Computed values

1. low-density non-crystalline InGaZnO4 (mass density 5.53 g/cm³), O atom (bonded to 1 In and 3 Zn; 2.84 Å from the defect) at an O vacancy (charge 0; the missing O was bonded to 1 In, 1 Ga and 1 Zn; nearest metals Zn at 2.2 Å, In at 2.2 Å, Ga at 2.6 Å, Zn at 3.2 Å and Zn at 3.3 Å): HSE06 on r2SCAN geometries (remark: such values missed their lab check; a learned potential made the glass; it may ionize in a larger cell) ¹⁷O quadrupolar coupling constant C_Q 2.95 MHz